Calculated properties

GaZnNi (#131), neutral nickel vacancy, 24-atom supercell, elemental reference states | DFT-HSE06 (remark: doubtful: it includes the strain energy of another functional's geometry) | energy of formation: 1.48 eV
MnYGeO5 (#2), neutral manganese vacancy (site 1 of 2), 32-atom supercell, elemental reference states | DFT-HSE06 (remark: doubtful: it includes the strain energy of another functional's geometry) | energy of formation: 8.43 eV